First-principles data

crystal & case & theory & remark & core-level Te 3d5/2 binding-energy shift (relative to Te bonded to 2 C in gaseous TeEt2) [eV] \\
\hline
gaseous diisopropyltellurium (Te(iPr)2) & Te atom (bonded to 2 C), isolated gas-phase molecule & HSE06 ΔSCF on r2SCAN+rVV10 geometries & its lab check passed, but lacked some of these elements & -0.32 \\